PBEsol ΔSCF on r²SCAN+rVV10 geometries predicts that an N atom (bonded to 2 H and N, and to Si of the surface; donating 2 H bonds to N) of intact adsorbed N2H4 on clean β-Si3N4(0001) surface (adsorption density 0.67 nm⁻²) (remark: its lab check passed, but had no case like this; the surface is metastable, as it has a lower form) has a core-level N 1s binding energy (from the vacuum level of the adsorbate-free surface, calibrated to one measured line) of 406.84 eV and a core-level N 1s binding-energy shift (relative to the substrate's own line) of 4.03 eV.
HSE06 ΔSCF on r²SCAN+rVV10 geometries gives a surface N atom (bonded to 3 Al, and to Ge of the adsorbate; level with the adsorbate-free surface's top heavy atom) beside reacted GeH4 (split into GeH3 (on N) and H (on Al)) on bare AlN (10-10) substrate (adsorption density 1.08 nm⁻²) (remark: its lab check passed, but had no case like this; other products may be lower) a core-level N 1s binding energy (from the vacuum level of the adsorbate-free surface, calibrated to one measured line) of 402.08 eV and a core-level N 1s binding-energy shift (relative to the substrate's own line) of 0.96 eV.